[r2SCAN] tetragonal perovskite PTO, Zn interstitial: d_min(Zn–O), q = +2 = 1.97 Å, d_min(Zn–O), q = +1 = 1.97 Å
[r2SCAN] paratellurite (tellurium dioxide), Zn at the Te position: d_min(Zn–O), q = 0 = 1.97 Å, Zn off-site displacement, q = 0 = 0.40 Å, d_min(Zn–O), q = -2 = 1.91 Å, Zn off-site displacement, q = -2 = 0.46 Å
[HSE06] bromellite (beryllium oxide), Zn interstitial: d_min(Zn–O), q = -2 = 1.90 Å, d_min(Zn–O), q = -3 = 1.93 Å, d_min(Zn–O), q = -4 = 1.94 Å
[HSE06] YAG (YAG), Zn interstitial: d_min(Zn–O), q = +2 = 1.81 Å, d_min(Zn–O), q = 0 = 1.95 Å
[DD-RSH-CAM] hexagonal lanthana, Zn at the La position (remark: this charge state isn't settled): d_min(Zn–O), q = +3 = 1.96 Å, Zn off-site displacement, q = +3 = 0.51 Å, d_min(Zn–O), q = +2 = 1.96 Å, Zn off-site displacement, q = +2 = 0.53 Å
[DD-RSH-CAM] rutile tin dioxide, Zn at the Sn position: d_min(Zn–O), q = -2 = 2.11 Å, Zn off-site displacement, q = -2 = 0.01 Å
[HSE06] bixbyite indium(III) oxide [Ia-3], Zn interstitial: d_min(Zn–O), q = +2 = 2.10 Å
[DD-RSH-CAM] HZO [Cmmm], Zn interstitial: d_min(Zn–O), q = +2 = 1.92 Å, d_min(Zn–O), q = +1 = 1.91 Å, d_min(Zn–O), q = 0 = 1.91 Å
[HSE06] PZT 50/50 [R3m], Zn at the Pb position, substitutional site 3a, coordination number 9 with O ligands, mean bond length at the site 2.77 Å (remark: this charge state isn't settled): d_min(Zn–O), q = +2 = 1.99 Å, Zn off-site displacement, q = +2 = 0.69 Å, d_min(Zn–O), q = 0 = 2.01 Å, Zn off-site displacement, q = 0 = 1.24 Å, d_min(Zn–O), q = -2 = 2.84 Å, Zn off-site displacement, q = -2 = 0.28 Å
[DD-RSH-CAM] hafnium silicate [I41/amd], Zn at the Hf position (remark: this charge state isn't settled): d_min(Zn–O), q = -2 = 2.14 Å, Zn off-site displacement, q = -2 = 0.00 Å
[DD-RSH-CAM] ferroelectric LiTaO3 [R3c], Zn on Ta's site (remark: this charge state isn't settled): d_min(Zn–O), q = -3 = 2.02 Å, Zn off-site displacement, q = -3 = 0.03 Å
[r2SCAN] cubic scandia, Zn interstitial: d_min(Zn–O), q = +2 = 2.08 Å, d_min(Zn–O), q = 0 = 2.03 Å, d_min(Zn–O), q = -2 = 1.93 Å
[HSE06] α-Al2O3 [R-3c], interstitial Zn: d_min(Zn–O), q = +2 = 1.99 Å, d_min(Zn–O), q = 0 = 2.08 Å, d_min(Zn–O), q = -2 = 1.98 Å
[HSE06] ferroelectric lithium niobate [R3c], Zn at the Nb position (remark: this charge state isn't settled): d_min(Zn–O), q = -5 = 1.99 Å, Zn off-site displacement, q = -5 = 0.02 Å
[r2SCAN] low quartz (silica), Zn at the Si position (remark: this charge state isn't settled): d_min(Zn–O), q = +3 = 1.86 Å, Zn off-site displacement, q = +3 = 2.24 Å, d_min(Zn–O), q = +2 = 1.83 Å, Zn off-site displacement, q = +2 = 2.02 Å, d_min(Zn–O), q = 0 = 1.83 Å, Zn off-site displacement, q = 0 = 0.14 Å
[HSE06] tetragonal zirconium dioxide, Zn interstitial: d_min(Zn–O), q = +2 = 1.98 Å, d_min(Zn–O), q = 0 = 1.97 Å